Computed values

Compound, System, Theory, Remark, Result
amorphous In-Ga oxide (In:Ga = 1:2), "O atom (of a hydroxyl; neighbours Ga at 1.92 Å (which has 4 O), In at 2.13 Å (6 O); H at 0.976 Å; 0.98 Å from the defect) at interstitial H (charge +1; as a hydroxyl; nearest metals Ga at 2.5 Å, In at 2.6 Å, Ga at 2.7 Å, Ga at 2.8 Å and In at 3.2 Å)", r2SCAN meta-GGA, "not checked against measurements; a learned potential made the glass; without the cell's charged background, about 0.2 eV higher per unit of positive charge; with the core hole its sign may differ", initial-state O 1s binding energy relative to the average for oxygen in the defect-free film 1.10 eV; initial-state O 1s core-level binding energy shift relative to the same atom in the defect-free structure 1.35 eV
"gallium zinc oxide (amorphous, 2 Ga per 1 Zn)", "O atom (bonded to 2 Ga and 1 Zn; 2.78 Å from the defect) at interstitial H (charge -1; as H on metal; nearest metals Ga at 1.6 Å, Zn at 2.1 Å, Zn at 2.8 Å, Ga at 2.9 Å and Zn at 3.5 Å)", r2SCAN meta-GGA, "not checked against measurements; a learned potential made the glass; usually not the lowest form at this charge; includes a lasting rearrangement of the glass; without the cell's charged background, about 0.2 eV higher per unit of positive charge; with the core hole its sign may differ", initial-state O 1s binding energy relative to the average for oxygen in the defect-free film -0.47 eV; initial-state O 1s core-level binding energy shift relative to the same atom in the defect-free structure -0.09 eV
amorphous In-Ga-Zn oxide (In:Ga:Zn = 1:4:1), "O atom (bonded to 1 In, 1 Ga and 1 Zn; 2.74 Å from the defect) at an O vacancy holding one H (charge +1; as H on metal; the missing O was bonded to 1 In, 1 Ga and 1 Zn; nearest metals Ga at 1.9 Å, In at 2.1 Å, Zn at 2.2 Å, Ga at 3.5 Å and Zn at 3.6 Å)", r2SCAN meta-GGA, "not checked against measurements; a learned potential made the glass; without the cell's charged background, about 0.2 eV higher per unit of positive charge; with the core hole its sign may differ", initial-state O 1s binding energy relative to the average for oxygen in the defect-free film -0.02 eV; initial-state O 1s core-level binding energy shift relative to the same atom in the defect-free structure 0.20 eV
amorphous Ga-Zn oxide (Ga:Zn = 5:1), "O atom (bonded to 2 Ga and 1 Zn; 3.01 Å from the defect) at an O vacancy holding one H (charge -1; as H on metal; the missing O was bonded to 3 Ga; nearest metals Ga at 1.5 Å, Ga at 1.5 Å, Ga at 1.8 Å, Ga at 3.3 Å and Ga at 3.5 Å)", r2SCAN meta-GGA, "not checked against measurements; a learned potential made the glass; metals trap two of the electrons; without the cell's charged background, about 0.2 eV higher per unit of positive charge; with the core hole its sign may differ", initial-state O 1s binding energy relative to the average for oxygen in the defect-free film 0.21 eV; initial-state O 1s core-level binding energy shift relative to the same atom in the defect-free structure -0.06 eV
amorphous In-Ga-Zn-O (In:Ga:Zn = 2:3:1), "O atom (bonded to 1 In and 2 Ga; 3.13 Å from the defect) at interstitial H (charge -1; as a hydroxyl; nearest metals In at 2.6 Å, Ga at 2.6 Å, In at 2.7 Å, Ga at 2.8 Å and In at 2.8 Å)", r2SCAN meta-GGA, "not checked against measurements; a learned potential made the glass; metals trap two of the electrons, and in HSE06 such forms are almost never as stable as charge +1; includes a lasting rearrangement of the glass; without the cell's charged background, about 0.2 eV higher per unit of positive charge; with the core hole its sign may differ", initial-state O 1s binding energy relative to the average for oxygen in the defect-free film -0.28 eV; initial-state O 1s core-level binding energy shift relative to the same atom in the defect-free structure -0.56 eV
amorphous In-Ga-Zn oxide (In:Ga:Zn = 1:2:1), "O atom (bonded to 1 Ga and 2 Zn; to 1 In, 1 Ga and 1 Zn without the defect; 3.05 Å from the defect) at an O vacancy (charge +2; the missing O was bonded to 1 In, 1 Ga and 1 Zn; nearest metals Ga at 1.9 Å, Zn at 2.1 Å, In at 3.0 Å, In at 3.1 Å and In at 3.4 Å)", r2SCAN meta-GGA, "not checked against measurements; a learned potential made the glass; the structure isn't a minimum in HSE06; includes a lasting rearrangement of the glass; without the cell's charged background, about 0.2 eV higher per unit of positive charge; with the core hole its sign may differ", initial-state O 1s binding energy relative to the average for oxygen in the defect-free film -0.27 eV; initial-state O 1s core-level binding energy shift relative to the same atom in the defect-free structure 0.05 eV
amorphous In-Ga oxide (In:Ga = 1:1), "O atom (bonded to 2 In and 1 Ga; 1.60 Å from the defect) at interstitial H (charge +1; as a hydroxyl; nearest metals Ga at 2.3 Å, Ga at 2.5 Å, In at 2.7 Å, In at 2.8 Å and Ga at 3.3 Å)", r2SCAN meta-GGA, "not checked against measurements; a learned potential made the glass; includes a lasting rearrangement of the glass; without the cell's charged background, about 0.2 eV higher per unit of positive charge; with the core hole its sign may differ", initial-state O 1s binding energy relative to the average for oxygen in the defect-free film 0.26 eV; initial-state O 1s core-level binding energy shift relative to the same atom in the defect-free structure 0.42 eV
amorphous In-Ga-Zn-O (In:Ga:Zn = 1:3:6), "O atom (bonded to 1 Ga and 3 Zn; 3.49 Å from the defect) at interstitial H (charge -1; as a hydroxyl; nearest metals Zn at 2.5 Å, Ga at 2.5 Å, Zn at 2.5 Å, Ga at 2.7 Å and Zn at 3.0 Å)", r2SCAN meta-GGA, "not checked against measurements; a learned potential made the glass; metals trap two of the electrons, and in HSE06 such forms are almost never as stable as charge +1; includes a lasting rearrangement of the glass; without the cell's charged background, about 0.2 eV higher per unit of positive charge; with the core hole its sign may differ", initial-state O 1s binding energy relative to the average for oxygen in the defect-free film 0.15 eV; initial-state O 1s core-level binding energy shift relative to the same atom in the defect-free structure -0.24 eV
amorphous In-Ga-Zn-O (In:Ga:Zn = 1:3:2), "O atom (bonded to 2 Ga and 1 Zn; 2.66 Å from the defect) at an O vacancy (charge +2; the missing O was bonded to 1 In and 2 Ga; nearest metals In at 2.2 Å, Ga at 2.4 Å, Ga at 2.8 Å, Ga at 2.9 Å and Zn at 3.0 Å)", r2SCAN meta-GGA, "not checked against measurements; a learned potential made the glass; without the cell's charged background, about 0.2 eV higher per unit of positive charge; with the core hole its sign may differ", initial-state O 1s binding energy relative to the average for oxygen in the defect-free film 0.02 eV; initial-state O 1s core-level binding energy shift relative to the same atom in the defect-free structure -0.12 eV
amorphous In-Ga oxide (In:Ga = 1:5), "O atom (bonded to 3 Ga; 2.49 Å from the defect) at interstitial H (charge -1; as a hydroxyl; nearest metals Ga at 2.6 Å, Ga at 2.6 Å, Ga at 2.8 Å, Ga at 2.8 Å and In at 3.0 Å)", r2SCAN meta-GGA, "not checked against measurements; a learned potential made the glass; the structure isn't a minimum in HSE06; metals trap two of the electrons, and in HSE06 such forms are almost never as stable as charge +1; includes a lasting rearrangement of the glass; without the cell's charged background, about 0.2 eV higher per unit of positive charge; with the core hole its sign may differ", initial-state O 1s binding energy relative to the average for oxygen in the defect-free film 0.08 eV; initial-state O 1s core-level binding energy shift relative to the same atom in the defect-free structure -0.06 eV
a-InGaZnO₄ (cooling rate 270 K/ps), "O atom (bonded to 2 In and 1 Ga; 3.28 Å from the defect) at an O vacancy with one H 3.0 Å away (charge -1; as H on metal; the missing O was bonded to 1 In, 1 Ga and 1 Zn; the metals nearest to the vacant site are Zn at 1.6 Å, In at 2.0 Å, Ga at 2.5 Å, Zn at 3.1 Å and Zn at 3.5 Å)", r2SCAN meta-GGA, "not checked against measurements; a learned potential made the glass; it may ionize in a larger cell; metals trap two of the electrons, and in HSE06 such forms are almost never as stable as charge +1; includes a lasting rearrangement of the glass; without the cell's charged background, about 0.2 eV higher per unit of positive charge; with the core hole its sign may differ", initial-state O 1s binding energy relative to the average for oxygen in the defect-free film 0.10 eV; initial-state O 1s core-level binding energy shift relative to the same atom in the defect-free structure 0.30 eV
"gallium zinc oxide (amorphous, 1 Ga per 1 Zn)", "O atom (bonded to 1 Ga and 3 Zn; 3.90 Å from the defect) at interstitial H (charge -1; as H on metal; nearest metals Ga at 1.6 Å, Zn at 2.2 Å, Ga at 2.5 Å, Zn at 2.9 Å and Zn at 3.0 Å)", r2SCAN meta-GGA, "not checked against measurements; a learned potential made the glass; usually not the lowest form at this charge; without the cell's charged background, about 0.2 eV higher per unit of positive charge; with the core hole its sign may differ", initial-state O 1s binding energy relative to the average for oxygen in the defect-free film 0.33 eV; initial-state O 1s core-level binding energy shift relative to the same atom in the defect-free structure -0.27 eV
amorphous In-Ga-Zn-O (In:Ga:Zn = 5:1:6), "O atom (bonded to 3 In and 1 Zn; 2.74 Å from the defect) at interstitial H (charge -1; as a hydroxyl; nearest metals Zn at 2.6 Å, In at 2.7 Å, Ga at 2.8 Å, In at 2.9 Å and In at 2.9 Å)", r2SCAN meta-GGA, "not checked against measurements; a learned potential made the glass; it may ionize in a larger cell; metals trap two of the electrons, and in HSE06 such forms are almost never as stable as charge +1; without the cell's charged background, about 0.2 eV higher per unit of positive charge; with the core hole its sign may differ", initial-state O 1s binding energy relative to the average for oxygen in the defect-free film -0.44 eV; initial-state O 1s core-level binding energy shift relative to the same atom in the defect-free structure -0.12 eV
amorphous In-Ga-Zn oxide (In:Ga:Zn = 2:1:3), "O atom (bonded to 1 In and 3 Zn; 3.66 Å from the defect) at interstitial H (charge -1; as a hydroxyl; nearest metals Zn at 2.5 Å, Ga at 2.7 Å, Zn at 2.7 Å, In at 2.9 Å and In at 2.9 Å)", r2SCAN meta-GGA, "not checked against measurements; a learned potential made the glass; it may ionize in a larger cell; metals trap two of the electrons, and in HSE06 such forms are almost never as stable as charge +1; includes a lasting rearrangement of the glass; without the cell's charged background, about 0.2 eV higher per unit of positive charge; with the core hole its sign may differ", initial-state O 1s binding energy relative to the average for oxygen in the defect-free film -0.16 eV; initial-state O 1s core-level binding energy shift relative to the same atom in the defect-free structure 0.29 eV
amorphous In-Zn oxide (In:Zn = 1:2), "O atom (bonded to 2 In and 2 Zn; 2.90 Å from the defect) at an O vacancy holding one H (charge -1; as H on metal; the missing O was bonded to 4 Zn; nearest metals Zn at 1.6 Å, Zn at 1.6 Å, Zn at 1.8 Å, Zn at 2.1 Å and Zn at 3.3 Å)", r2SCAN meta-GGA, "not checked against measurements; a learned potential made the glass; it may ionize in a larger cell; metals trap two of the electrons, and in HSE06 such forms are almost never as stable as charge +1; without the cell's charged background, about 0.2 eV higher per unit of positive charge; with the core hole its sign may differ", initial-state O 1s binding energy relative to the average for oxygen in the defect-free film 0.07 eV; initial-state O 1s core-level binding energy shift relative to the same atom in the defect-free structure -0.11 eV
amorphous In-Ga-Zn-O (In:Ga:Zn = 3:1:1), O vacancy (charge 0), r2SCAN meta-GGA, not checked against measurements; a learned potential made the glass; with the core hole its sign may differ; some sites may ionize in a larger cell; some sites aren't minima in HSE06; some sites include a lasting rearrangement of the glass, "average over 31 defect sites of the mean initial-state O 1s core-level binding-energy shift of O atoms within 4 Å of the defect, relative to the same atoms without the defect 0.06 eV; O 1s core-level shift ΔE_B in the initial-state approximation, averaged over all O within 4 Å of the defect and referenced to those atoms without the defect (lowest value among 31 sites) -0.06 eV; ΔBE(O 1s) (initial state, with defect minus without for the same atoms, mean over O at r ≤ 4 Å from the defect, max over 31 sites) 0.31 eV; scatter (1σ) of the initial-state O 1s binding-energy shift among 31 sites, each averaged over the O within 4 Å of the defect, relative to the same atoms without it 0.08 eV"
"gallium zinc oxide (amorphous, 1 Ga per 5 Zn)", "O atom (neighbours Ga at 1.79 Å (which has 4 O), Zn at 1.91 Å (4 O), Zn at 1.93 Å (4 O); 2.53 Å from the defect) at interstitial H (charge -1; as H on metal; nearest metals Zn at 1.6 Å, Zn at 1.7 Å, Zn at 2.5 Å, Zn at 3.0 Å and Ga at 3.0 Å)", r2SCAN meta-GGA, "not checked against measurements; a learned potential made the glass; usually not the lowest form at this charge; includes a lasting rearrangement of the glass; without the cell's charged background, about 0.2 eV higher per unit of positive charge; with the core hole its sign may differ", initial-state O 1s binding energy relative to the average for oxygen in the defect-free film -0.84 eV; initial-state O 1s core-level binding energy shift relative to the same atom in the defect-free structure -1.24 eV
"indium zinc oxide (amorphous, 2 In per 1 Zn)", "O atom (bonded to 4 In; 2.98 Å from the defect) at interstitial H (charge +1; as a hydroxyl; nearest metals In at 2.5 Å, In at 2.6 Å, Zn at 2.7 Å, In at 2.8 Å and Zn at 2.9 Å)", r2SCAN meta-GGA, "not checked against measurements; a learned potential made the glass; without the cell's charged background, about 0.2 eV higher per unit of positive charge; with the core hole its sign may differ", initial-state O 1s binding energy relative to the average for oxygen in the defect-free film 0.43 eV; initial-state O 1s core-level binding energy shift relative to the same atom in the defect-free structure 0.13 eV
amorphous-phase Ga₂O₃, "O atom (bonded to 3 Ga; 2.50 Å from the defect) at an O vacancy with one H 2.4 Å away (charge -1; as H on metal; the missing O was bonded to 4 Ga; the metals nearest to the vacant site are Ga at 1.2 Å, Ga at 1.5 Å, Ga at 3.2 Å, Ga at 3.4 Å and Ga at 3.4 Å)", r2SCAN meta-GGA, "not checked against measurements; a learned potential made the glass; metals trap two of the electrons; without the cell's charged background, about 0.2 eV higher per unit of positive charge; with the core hole its sign may differ", initial-state O 1s binding energy relative to the average for oxygen in the defect-free film 0.19 eV; initial-state O 1s core-level binding energy shift relative to the same atom in the defect-free structure 0.19 eV
amorphous In-Ga-Zn-O (In:Ga:Zn = 4:1:1), "O atom (bonded to 3 In; 3.23 Å from the defect) at an O vacancy (charge 0; the missing O was bonded to 4 In; nearest metals In at 1.6 Å, In at 1.9 Å, In at 2.0 Å, In at 2.7 Å and In at 3.6 Å)", r2SCAN meta-GGA, not checked against measurements; a learned potential made the glass; with the core hole its sign may differ, initial-state O 1s binding energy relative to the average for oxygen in the defect-free film 0.23 eV; initial-state O 1s core-level binding energy shift relative to the same atom in the defect-free structure 0.11 eV
amorphous In-Ga-Zn-O (In:Ga:Zn = 10:1:1), "O atom (bonded to 3 In; 2.89 Å from the defect) at interstitial H (charge +1; as a hydroxyl; nearest metals In at 2.4 Å, In at 2.6 Å, In at 2.7 Å, In at 2.8 Å and In at 3.1 Å)", r2SCAN meta-GGA, "not checked against measurements; a learned potential made the glass; without the cell's charged background, about 0.2 eV higher per unit of positive charge; with the core hole its sign may differ", initial-state O 1s binding energy relative to the average for oxygen in the defect-free film 0.34 eV; initial-state O 1s core-level binding energy shift relative to the same atom in the defect-free structure 0.14 eV
"indium gallium oxide (amorphous, 2 In per 1 Ga)", "O atom (bonded to 2 In and 1 Ga; 2.93 Å from the defect) at interstitial H (charge -1; as H on metal; nearest metals In at 1.9 Å, In at 2.3 Å, Ga at 3.0 Å, Ga at 3.1 Å and In at 3.2 Å)", r2SCAN meta-GGA, "not checked against measurements; a learned potential made the glass; usually not the lowest form at this charge; without the cell's charged background, about 0.2 eV higher per unit of positive charge; with the core hole its sign may differ", initial-state O 1s binding energy relative to the average for oxygen in the defect-free film 0.32 eV; initial-state O 1s core-level binding energy shift relative to the same atom in the defect-free structure 0.00 eV
amorphous In-Zn oxide (In:Zn = 1:1), "O atom (bonded to 2 In and 2 Zn; 3.51 Å from the defect) at an O vacancy (charge 0; the missing O was bonded to 4 In; nearest metals In at 1.4 Å, In at 2.0 Å, In at 2.4 Å, In at 2.5 Å and Zn at 3.3 Å)", r2SCAN meta-GGA, not checked against measurements; a learned potential made the glass; with the core hole its sign may differ, initial-state O 1s binding energy relative to the average for oxygen in the defect-free film 0.29 eV; initial-state O 1s core-level binding energy shift relative to the same atom in the defect-free structure 0.01 eV
amorphous In-Ga-Zn-O (In:Ga:Zn = 3:2:1), "O atom (bonded to 2 In and 1 Ga; 2.59 Å from the defect) at an O vacancy holding one H (charge +1; as H on metal; the missing O was bonded to 1 In, 2 Ga and 1 Zn; nearest metals Ga at 1.9 Å, In at 2.4 Å, Zn at 2.5 Å, Ga at 2.6 Å and Ga at 3.5 Å)", r2SCAN meta-GGA, "not checked against measurements; a learned potential made the glass; without the cell's charged background, about 0.2 eV higher per unit of positive charge; with the core hole its sign may differ", initial-state O 1s binding energy relative to the average for oxygen in the defect-free film 0.39 eV; initial-state O 1s core-level binding energy shift relative to the same atom in the defect-free structure 0.50 eV